- BaSrCuSi2O7 (P2_1): r2SCAN (remark: doubtful) electron effective mass m* 2.19 m0
- LaRh2SbAs (P4/nmm), (100) surface, 6.6 Å film: MS1 work function Φ 3.86 eV
- ordered HfS0.5Se1.5 (P3m1), bismuth substitutional on hafnium (next to 6 Se), 1 out of 8: r²SCAN+D3(BJ) ΔE_sub 4.79 eV
- cubic zinc(II) sulfide, tellurium substitutional on sulfur, 1 out of 16: PET-OMat-S (machine-learned potential) ΔE_sub 1.12 eV
- wadsleyite (dimagnesium silicate) (Imma), bismuth substitutional on silicon, 1 out of 4: WC net spin magnetic moment per cell 0.968 Bohr magnetons, largest local spin magnetic moment μ_spin 0.253 Bohr magnetons
- Ru2B3 (P6_3/mmc), fluorine substitutional on boron (6-fold site), 1 out of 24: r²SCAN+SOC N(E) within ~0.4 eV of EF 0.311 states/eV per atom
- Ga3AlBAs5(100) slab (Imm2), 7.7 Å thick layer: r²SCAN+D3(BJ) conduction band minimum below the vacuum level 4.44 eV
- CsPbIBr2 (cesium lead iodide dibromide) (Pmn2_1): r2SCAN formation energy referenced to the Pnma phases of CsPbBr3 and CsPbI3 9.978 meV per atom
- HgCr2Se4 (mercury chromium selenide) (I4_1/amd): PBEsol+DMFT long-time d-shell moment in the paramagnet (maximum over sites) 3.273 Bohr magnetons, max. d-shell μ_inst 3.480 Bohr magnetons
- Heusler TaNi2Al(110) slab, 12.6 Å thick layer: HSE06 computed VBM–CBM gap 0.00 eV; vs lab value: bulk TaNi2Al (Heusler, Fm-3m): band gap 0 eV (a metal, no gap)
- ordered Ta0.75Nb1.25C (P3m1), scandium substitutional on tantalum (site 1 of 3), 1 out of 12: r²SCAN+rVV10+SOC (remark: doubtful: it includes the strain energy of another functional's geometry) ΔE_sub 0.54 eV
- Ag3PSe4 (Pmn2_1), iron substitutional on silver (site 2 of 2), 1 out of 12: HLE17 net spin magnetic moment per cell 3 Bohr magnetons, largest local spin magnetic moment μ_spin 2.983 Bohr magnetons